Task: estimate the HSE06 result for a Si vacancy near the interface of SiO2 on Si0.75Ge0.25(001) strained to Si (3.5 Å into the Si0.75Ge0.25 from interface 1, at a site bonded to 1 Ge + 3 Si) (remark: one site in one model; a metastable level; the defect moves or rebonds away from this site; a nearby site is lower; a lower state of another sort isn't counted; this method missed its lab check; includes rebonding).
Answer: vertical level above valence band of Si0.75Ge0.25 (charge +2 to +1) -0.20 eV and mass-weighted displacement ΔQ between the charge states (+2/+1) 11.2 amu^½ Å

Task: estimate the HSE06 result for Zn on Si's site near the interface of pseudomorphic Si0.75Ge0.25 on Si(001) (2.0 Å inside the Si0.75Ge0.25 layer from interface no. 1, 4-fold Si coordination) (remark: one site in one model; this method missed its lab check).
Answer: vertical level above valence band of Si0.75Ge0.25 (charge -1 to -2) 0.51 eV, relaxation energy after the vertical transition (charge -1 to -2) 0.11 eV and mass-weighted displacement ΔQ between the charge states (-1/-2) 1.6 amu^½ Å

Task: estimate the HSE06 result for a vacancy on the Ge site near the interface of HfO2/SiO2 on Si0.75Ge0.25(001) pseudomorphic to Si (3.1 Å into the Si0.75Ge0.25 from interface 4, the lower (001) face of Si0.75Ge0.25 against SiO2, site bonded to 2 Ge + 2 Si) (remark: one site in one model; not converged with the cell's size; this method missed its lab check).
Answer: vertical level above valence band of Si0.75Ge0.25 (charge -1 to -2) 0.89 eV, relaxation energy after the vertical transition (charge -1 to -2) 0.23 eV, vertical level above valence band of Si0.75Ge0.25 (charge -2 to -1) 0.40 eV, relaxation energy after the vertical transition (charge -2 to -1) 0.27 eV and mass-weighted displacement ΔQ between the charge states (-1/-2) 4.8 amu^½ Å